We ran r²SCAN on the Zr-Mn-Al compound ZrMnAl (Cmcm) and found that its volume is 17.3 A^3/atom.